Simulation summary

- B3PAsSb [Imm2]: PBEsol+D3(BJ) directional harmonic mean hole mass ⟨1/mh*⟩⁻¹ 0.239 m0